Computed values

Within r2SCAN meta-GGA, orthorhombic MgNiAs [Pnma] is found to have a net magnetic moment μ of 0.00 μB/atom.
monoclinic ZnFeAuSe3 [P21] was studied in r²SCAN+rVV10, where its net magnetic moment μ equals 0.00 μB/atom.
orthorhombic Mg4NiMn3O8 [C222] was studied in HSE06 hybrid DFT, where its net magnetic moment μ equals 0.00 μB/atom.
Within r2SCAN meta-GGA, Ti3MoN5 [Cmc21] is found to have a net magnetic moment μ of 0.00 μB/atom.
Within r2SCAN meta-GGA, TiV5Ga2 [Pmmm] is found to have a net magnetic moment μ of 0.00 μB/atom.
Within r2SCAN meta-GGA, hexagonal ScCoGe [P-62m] (remark: the magnetic order is undecided) is found to have a net magnetic moment μ of 0.00 μB/atom.
Within r2SCAN meta-GGA, orthorhombic FeSn2Ge [Cmcm] is found to have a net magnetic moment μ of 0.00 μB/atom.
Within r2SCAN meta-GGA, monoclinic CaHf5Pd [P21/m] is found to have a net magnetic moment μ of 0.00 μB/atom.
triclinic YCoGaTe5 [P1] was studied in r²SCAN+rVV10, where its net magnetic moment μ equals 0.00 μB/atom.
orthorhombic VAsO3 [Pnma] was studied in r²SCAN+U, where its net magnetic moment μ equals 0.40 μB/atom.
Within r²SCAN+rVV10, hexagonal Y3AlSb4 [P63/mmc] is found to have a net magnetic moment μ of 0.00 μB/atom.
Within r²SCAN+rVV10, ZnAlPO [Pca21] is found to have a net magnetic moment μ of 0.00 μB/atom.